First-principles data

r²SCAN+rVV10 predicts that a surface Ru atom (bonded to H and 9 Ru, and to C of the adsorbate; 0.1 Å above the adsorbate-free surface's top heavy atom; one of 4 alike) beside reacted HfCp2Me2 (split into C11H13Hf (on Ru) and CH3 (on Ru)) on bare (0001)-oriented ruthenium surface (surface concentration Γ = 0.99 nm⁻²) (remark: other products may be lower) has a bonded Ru–H distance of 1.98 Å, a lower end of the Ru–Ru bond-length range of 2.63 Å, a longest Ru–Ru bond of 2.74 Å and a ruthenium–carbon bond distance to the adsorbate of 2.45 Å.
transition-state theory on r²SCAN+rVV10 gives tetrakis(dimethylamido)molybdenum adsorbed on amorphous Al₂O₃ with 7.2 OH/nm² (1.11 nm² periodic slab model) (remark: not checked against measurements; a lower, reacted state exists; a structure isn't fully relaxed; one patch of a glass that a learned potential made; the slab has a lower form) an Arrhenius activation energy for molecular desorption (250 °C) of 1.32 eV, a log10 A (s⁻¹), molecular desorption, 250 °C of 21.9, a log10 of the rate constant for non-dissociative desorption in s⁻¹ at 150 °C of 6.1, a log10 of the rate constant for non-dissociative desorption in s⁻¹ at 250 °C of 9.2, a log10 of the rate constant for non-dissociative desorption in s⁻¹ at 350 °C of 11.2 and a log10 of the rate constant for non-dissociative desorption in s⁻¹ at 450 °C of 12.6.
LAK on r²SCAN geometries predicts that a Ga atom (bonded to 5 O; 2.33 Å from the defect) at an O vacancy holding two H (charge +2; as one H on metal and a hydroxyl; the missing O was bonded to 1 In and 2 Ga; nearest metals Ga at 1.9 Å, Ga at 2.1 Å, In at 2.3 Å, Zn at 2.9 Å and Zn at 3.1 Å) in amorphous InGaZnO₄ (a-InGaZnO₄) (remark: such values missed their lab check; a learned potential made the glass; includes a lasting rearrangement of the glass; the sign means little, as η is near 1) has a NQCC C_Q for Ga-71 of -13.6 MHz.
r²SCAN+rVV10//rev-vdW-DF2 predicts that the reaction MoCp2* + H* → Mo(Cp)* + CpH* on Mo(110) (remark: this method puts whole depositions too far uphill) has an energy change of the surface reaction, each species adsorbed on its own of 0.64 eV.
r2SCAN gives wurtzite GaN with Zr on 12.5% of the cation sites and compensating vacancies on 4.17% of the cation sites (stress-free, one quasi-random Ga40Zr6N48 cell, single domain) (remark: not checked against measurements) an elastic stiffness constant C11 of 299 GPa, an elastic stiffness constant C12 of 128 GPa, an elastic stiffness constant C13 of 99 GPa, an elastic stiffness constant C33 of 283 GPa and an elastic stiffness constant C44 of 82 GPa.
ωB97X-D3(BJ) predicts that gaseous ZnMeBr (name: bromo(methyl)zinc) has a zero point energy (ZPE) of 0.996 eV, an ω_min (harmonic) of 111 cm-1 and a harmonic wavenumber of the highest-frequency mode of 3153 cm-1.
detailed balance with unit sticking on r²SCAN+rVV10//rev-vdW-DF2 gives adsorbed TaBr₄ on ε-TaN(10-11) (N termination) (remark: the same calculation in rev-vdW-DF2 missed its lab check on binding energies; some starts fell apart, so it may be short-lived) a log10 k_des(200 °C) in s⁻¹ of -41.5, a log10 k_des(300 °C) in s⁻¹ of -31.1 and a log10 k_des(400 °C) in s⁻¹ of -23.8.
r²SCAN+rVV10 gives the band of the Ge-H stretch of GeH bonded to three Si (2 modes per cell) at the reacting site before the step H* + H* → H2(g) (at neighbouring atoms of two dimers in one row (Ge-H and Ge-H)) on otherwise clean Si(001)-(2×1) surface (slab model with a cell area of 2.4 nm²) a ⟨d⟩ of the stretching bonds of 1.538 Å and a longitudinal interatomic force constant (Cartesian IFC) of the bond of 15.2 eV/Å².